Calculated properties

Q: What does HISS give for an interstitial H atom close to the interface of amorphous HfO2 with single-layer WS2 (0.4 Å from interface 2 on the monolayer WS2 side, q = +1: bonded to 1 O, q = -1: bonded to 1 Hf) (remark: one site in one model; a metastable level in HSE06; the same calculation in HSE06 missed its lab check)?
A: The (0/-1) charge transition level above the VBM of monolayer WS2 is 1.38 eV.